Calculated properties

Calculations on BaAu₂SnS₂Se₂ (#5) with optB88-vdW (remark: doubtful: it includes the strain energy of another functional's geometry) yield a formation energy per atom of -0.8 eV per atom.